H interstitial in low-density amorphous InGaZnO4 (5.53 g/cm³) (EF at CBM, ½H2 as reference state, 168-atom structure no. 8) was studied in HISS (remark: a learned potential made the glass; not checked against measurements; includes a lasting rearrangement of the glass), where its formation energy at the most stable site (charge -1, as a hydroxyl beside two trapped electrons) equals -0.72 eV.
Hf(NO3)4 adsorbed on amorphous SiO2 with 4.1 OH per nm² (1.45 nm² cell) was studied in r²SCAN+rVV10 (remark: one patch of a glass that a learned potential made; the slab has a lower form), where its shortest distance from the molecule's Hf to the surface's O equals 2.30 Å, its shortest distance from the molecule's O to the surface's H equals 1.88 Å, its elongation of the molecule's most stretched Hf-O bond on adsorption equals 8 % and its net Bader charge of the adsorbed molecule equals -0.08 e.